Simulation summary

* melt-quenched amorphous InGaZnO4 (quench rate 270 K/ps), O atom (neighbours Zn at 1.99 Å (which has 4 O), Zn at 2.03 Å (4 O), Ga at 2.09 Å (5 O), In at 2.19 Å (6 O); 3.19 Å from the defect) at an O vacancy holding two H (charge 0; as two H on metals; the missing O was bonded to 1 In, 1 Ga and 2 Zn; nearest metals Ga at 1.9 Å, Zn at 2.1 Å, Zn at 3.1 Å, In at 3.3 Å and In at 3.4 Å): r²SCAN ΔSCF (remark: not checked against measurements; a learned potential made the glass; includes a lasting rearrangement of the glass) O 1s chemical shift in binding energy, referenced to the average of all O sites in the defect-free film 0.24 eV
* low quartz (silicon(IV) oxide), Nb substituting for Si (Nb_Si), total magnetization (μB): 1 for q = 0, 2 for q = -1: DFT-r2SCAN (remark: such energies were too low in their lab check) vertical excitation energy from the defect level to the CBM, initial charge state -1 2.00 eV, photon energy of vertical emission on hole capture at charge -1, if radiative 4.61 eV